Simulation summary

[r²SCAN ΔSCF] amorphous In-Zn oxide (In:Zn = 1:3), O atom (neighbours Zn at 1.99 Å (which has 4 O), In at 2.06 Å (4 O), In at 2.18 Å (5 O), In at 2.44 Å (5 O); 2.7 Å from the defect) at an O vacancy (charge 0; the missing O was bonded to 2 In and 1 Zn; nearest metals Zn at 1.6 Å, In at 1.9 Å, In at 2.3 Å, Zn at 2.7 Å and Zn at 3.1 Å) (remark: not checked against measurements; a learned potential made the glass; it may ionize in a larger cell): core-electron binding energy shift ΔCEBE of O 1s from the O mean in the defect-free film = -0.16 eV
[RPBE] a single Co adatom on Co(0001) with a quarter monolayer of S (remark: not checked against measurements; the added element's arrangement is assumed): lowest-barrier direction's hop activation energy = 0.569 eV